{"compound": "orthorhombic MnMgGeO4", "space_group": "Imma, no. 74", "method": "r²SCAN+U", "electron density-of-states effective mass [m_0]": 0.35, "conduction-band effective DOS at 300 K [cm^-3]": 5.3e+18, "E(next same-spin CB) − E(lowest CB) [eV]": 1.64, "effective mass of a hole (m*_h) [m_0]": 3.4, "hole DOS effective mass [m_0]": 4.6, "effective density of states at the valence band edge at 300 K [cm^-3]": 2.5e+20}
{"compound": "triclinic C10H16Ag2I4N4", "space_group": "P-1, no. 2", "method": "r²SCAN+rVV10", "electron density-of-states effective mass [m_0]": 2.3, "conduction-band effective DOS at 300 K [cm^-3]": 8.6e+19, "splitting between the lowest and second-lowest conduction bands [eV]": 0.24, "effective mass of a hole (m*_h) [m_0]": 3.1, "hole DOS effective mass [m_0]": 4.4, "effective density of states at the valence band edge at 300 K [cm^-3]": 2.3e+20}
{"compound": "cubic VSrCs2I6", "space_group": "Fm-3m, no. 225", "method": "r²SCAN+U+rVV10", "electron density-of-states effective mass [m_0]": 1.9, "conduction-band effective DOS at 300 K [cm^-3]": 6.7e+19, "E(next same-spin CB) − E(lowest CB) [eV]": 0.05, "effective mass of a hole (m*_h) [m_0]": 4.0, "hole DOS effective mass [m_0]": 4.3, "effective density of states at the valence band edge at 300 K [cm^-3]": 2.3e+20}
{"compound": "RbOsH2Br8", "space_group": "P-1", "method": "r²SCAN+rVV10", "electron density-of-states effective mass [m_0]": 5.6, "conduction-band effective DOS at 300 K [cm^-3]": 3.4e+20, "E(next same-spin CB) − E(lowest CB) [eV]": 0.08, "effective mass of a hole (m*_h) [m_0]": 7.6, "hole DOS effective mass [m_0]": 7.5, "effective density of states at the valence band edge at 300 K [cm^-3]": 5.2e+20}
{"compound": "monoclinic CeSr2LiSe4", "space_group": "P2/m, no. 10", "method": "r²SCAN+rVV10", "electron density-of-states effective mass [m_0]": 0.76, "conduction-band effective DOS at 300 K [cm^-3]": 1.7e+19, "E(next same-spin CB) − E(lowest CB) [eV]": 0.39, "hole DOS effective mass [m_0]": 18, "effective density of states at the valence band edge at 300 K [cm^-3]": 1.9e+21, "spacing between the uppermost valence band and the next one of like spin [eV]": 1.17}
{"compound": "cubic Ga3Fe2Y3O12", "space_group": "Ia-3d, no. 230", "method": "r²SCAN+U", "electron density-of-states effective mass [m_0]": 6.3, "conduction-band effective DOS at 300 K [cm^-3]": 4e+20, "E(next same-spin CB) − E(lowest CB) [eV]": 0.00, "effective mass of a hole (m*_h) [m_0]": 7.9, "hole DOS effective mass [m_0]": 16, "effective density of states at the valence band edge at 300 K [cm^-3]": 1.6e+21}
{"compound": "C15H10BrFO3S", "space_group": "P-1", "method": "r²SCAN+rVV10", "electron density-of-states effective mass [m_0]": 6.1, "conduction-band effective DOS at 300 K [cm^-3]": 3.8e+20, "splitting between the lowest and second-lowest conduction bands [eV]": 0.05, "effective mass of a hole (m*_h) [m_0]": 4.5, "hole DOS effective mass [m_0]": 6.4, "effective density of states at the valence band edge at 300 K [cm^-3]": 4.1e+20}
{"compound": "suolunite (Ca2Si2O5(OH)2·H2O)", "method": "r²SCAN", "electron density-of-states effective mass [m_0]": 0.47, "conduction-band effective DOS at 300 K [cm^-3]": 8.1e+18, "splitting between the lowest and second-lowest conduction bands [eV]": 1.53, "effective mass of a hole (m*_h) [m_0]": 6.2, "hole DOS effective mass [m_0]": 5.1, "effective density of states at the valence band edge at 300 K [cm^-3]": 2.9e+20}